DFT results

## Co2 La1 P1 Si1 in I4mm
r²SCAN results
length of lattice vector a: 3.990 Å
c-axis lattice parameter: 9.918 Å

## Al4 La1 Nb2 in I4/mmm, neutral point defect La_Nb, 28-atom cell
r²SCAN results
N(E) within ~0.4 eV of EF: 0.585 states/eV per atom